DFT results

Sc3Ru2Ga (space group P4/mmm), -2% biaxial strain in the (001) plane; LDA; density of states within about 0.2 eV of the Fermi level 0.489 states/eV per atom
MoAg2 (space group No. 71); r2SCAN; density of states within about 0.2 eV of the Fermi level 0.656 states/eV per atom; mean Fermi velocity 4.638 10⁵ m/s; spin polarisation near the Fermi level 45.07 %
Ca2SnPbAsP (space group No. 99); SCAN+rVV10; density of states within about 0.2 eV of the Fermi level 0.231 states/eV per atom
LaTiAl2O6 (space group No. 123); PBEsol; density of states within about 0.2 eV of the Fermi level 0.247 states/eV per atom; spin polarisation near the Fermi level 99.80 %; largest spin moment on one atom 0.974 μB
Ti3Co2Cu (space group No. 123); LDA; density of states within about 0.2 eV of the Fermi level 1.147 states/eV per atom
Ti5Al (space group Cmmm), +1.6% biaxial strain in the (001) plane; rSCAN (remark: doubtful: the average over energy may be far from the value at the Fermi level itself, and can even change the other way); density of states within about 0.2 eV of the Fermi level 1.206 states/eV per atom
Ca6Zn2N (space group Fm-3m), on the lattice of Ca6Mg2N; AM05 (remark: doubtful); density of states within about 0.2 eV of the Fermi level 0.830 states/eV per atom
Ru3CuGa4 (space group No. 166); AM05; density of states within about 0.2 eV of the Fermi level 0.278 states/eV per atom
IrAgPtNiAl4 (space group Pmmm); rMS-RPBEl; density of states within about 0.2 eV of the Fermi level 0.318 states/eV per atom
CdCuAs (space group No. 109); r2SCAN-L; density of states within about 0.2 eV of the Fermi level 0.310 states/eV per atom
Sc4C2SbAs (space group P-6m2); WC; density of states within about 0.2 eV of the Fermi level 0.311 states/eV per atom
Sn4Ge3Si3 (space group No. 44), -3% biaxial strain in the (001) plane; LDA; density of states within about 0.2 eV of the Fermi level 0.071 states/eV per atom; energy relative to the unstrained cell 17.41 meV/atom; mean in-plane stress, positive in tension -3.720 GPa
Ga5N2As2Sb (space group No. 8); WC; density of states within about 0.2 eV of the Fermi level 0.096 states/eV per atom
Sn2Ge3C (space group Cm); AM05; density of states within about 0.2 eV of the Fermi level 0.058 states/eV per atom
Zr2C3 (space group No. 63); vdW-DF3-opt1; density of states within about 0.2 eV of the Fermi level 0.179 states/eV per atom
Pd2Au2In3Sn (space group No. 25); SOGGA; density of states within about 0.2 eV of the Fermi level 0.333 states/eV per atom